L21 ScNi2Al: calculated and measured properties

### Lattice constant a
| source | value | notes |
|---|---|---|
| PBEsol | 5.985 Å | calculated |
| r2SCAN | 6.007 Å | calculated |
| measured | 5.99 Å | MnCu2Al type |